First-principles data

hexagonal Li-Pt compound LiPt (P-6m2) by r²SCAN + SOC (remark: not checked against measurements) -> ρλ along the a axis at constant λ 7.82 ×10⁻¹⁶ Ω m², product of bulk resistivity and electron mean free path for current along c, with constant mean free path 37.2 ×10⁻¹⁶ Ω m², (ρ₀λ)_avg, average over transport directions, constant mean free path 10.6 ×10⁻¹⁶ Ω m²
layer of F adatoms on the Al-terminated (110) surface of Al3Ta, simulation cell of 1.4 nm² in the surface plane by optB88-vdW//rev-vdW-DF2 (remark: not checked against measurements; the surface itself rearranges; lies above a mixture of thinner and denser layers in rev-vdW-DF2; may be far too high, as forms that rebuild the surface were set aside) -> mean energy of formation per adsorbate from F2(g) at 12.9 per nm² -4.43 eV